Calculated properties

BaMgZnSe3 (space group Cmcm) by PET-OMat-S (machine-learned potential) → formation enthalpy -1.3 eV per atom